DFT results

compound  space group  system  theory  remark  result  experimental value
Fe₂Mo  P6₃/mmc  -  PBEsol+DMFT  -  largest lasting moment of a d shell in the paramagnet 0.561 μB; largest instantaneous moment of a d shell 1.882 μB; mass enhancement of the quasiparticles 1.594  -
Sn₂AsTe  P-3m1  neutral vacant Sn site (Va_Sn) (next to 6 As), 36-atom cell, from the pure elements  GGA-PBEsol  -  formation energy 1.0 eV  -
Ag₃Cd₂BiO₆  C2/m  H atom occupying an O lattice site (H_O) (site 2 of 2), 1 in 18  DFT-LDA  doubtful: the average over energy may be far from the value at the Fermi level itself, and can even change the other way  density of states within about 0.4 eV of the Fermi level 0.153 states/eV per atom  -
Cd₂HgTe₃  Pmn2₁  (010) face, 13.8 Å film  GGA-PBEsol  -  surface energy 0.2 J/m²  -
TiGe₂ (titanium digermanide)  Pnma  -  DFT-LDA  -  density of states within about 0.4 eV of the Fermi level 0.374 states/eV per atom  -
Ta5Si  Cmmm  -  OFR2  doubtful: it includes the strain energy of another functional's geometry  formation energy -0.1 eV per atom  Ta5Si (phase not stated): formation enthalpy -135 kJ/mol (298 K)
M-type gadolinium tantalate  -  N atom occupying an O lattice site (N_O) (3-fold site), 1 in 16  HSE06 hybrid DFT  -  substitution energy 5.5 eV  -
NaCu₄Se₃S  P3m1  -  PET-OMat-S (machine-learned potential)  doubtful: the cell and its end members may not have kept one structure  energy of mixing from NaCu4S4 and NaCu4Se4 in the P-3m1 structure 26.93 meV/atom  -